{"compound": "Fr2PtI6", "system": "(111) film, about 13 Å thick (on the ordered crystal's own axes)", "method": "PBEsol", "electron affinity (EA) [eV]": 4.7}
{"compound": "CaPdBN", "space_group": "P4/nmm", "system": "(100) surface, 9.3 Å film", "method": "PBEsol", "electron affinity (EA) [eV]": 2.9}
{"compound": "BiIn2SbTe6", "system": "free-standing 2D crystal", "method": "TASK", "remark": "doubtful", "electron affinity (EA) [eV]": 4.3}
{"compound": "YFeF6", "space_group": "C2/m, No. 12", "system": "(100)-oriented surface, 10.5 Å thick film", "method": "HSE06", "electron affinity (EA) [eV]": 6.7}
{"compound": "RbCaCO3F", "space_group": "P-6m2, No. 187", "system": "(11-20)-oriented surface, 12.8 Å thick film", "method": "HSE06", "electron affinity (EA) [eV]": 1.3}
{"compound": "InAsO4", "space_group": "I41/amd", "system": "(110) surface, 9.7 Å film", "method": "GAM", "electron affinity (EA) [eV]": 5.7}
{"compound": "dehydroxylated pyrophyllite (Al2Si4O11)", "space_group": "P-1", "system": "sheet, 2 layers", "method": "rVV10", "electron affinity (EA) [eV]": 3.1}
{"compound": "chalcopyrite Ga0.5Al0.5As", "system": "(110)-oriented surface, 10.0 Å thick film", "method": "r2SCAN", "electron affinity (EA) [eV]": 4.3}
{"compound": "MgMn2Cl6", "space_group": "C2/m, No. 12", "system": "free-standing 2D crystal, 1-layer-thick film", "method": "HSE06", "remark": "not the ground state", "electron affinity (EA) [eV]": 3.0}
{"compound": "SnZnSSe", "space_group": "P3m1, No. 156", "system": "free-standing 2D crystal, 2 layers thick", "method": "HSE06", "remark": "doubtful", "electron affinity (EA) [eV]": 3.7}
{"compound": "BaCaTe4", "space_group": "P4/nbm", "system": "(100) surface, 3.4 Å film", "method": "HSE06", "electron affinity (EA) [eV]": 3.5}
{"compound": "Ag2HfCl6", "system": "free-standing 2D crystal", "method": "PBEsol", "electron affinity (EA) [eV]": 4.3}